{"formula": "NbCrPt5", "sg": "Amm2", "xc": "r2SCAN", "maximum atomic magnetic moment μ_max [Bohr magnetons]": 3.05, "saturation magnetisation μ_0M_s [T]": 0.02, "absolute DOS spin polarization at EF [%]": 11, "energetic preference for ferromagnetism over the lowest-lying alternative ordering [meV per magnetic atom]": -356}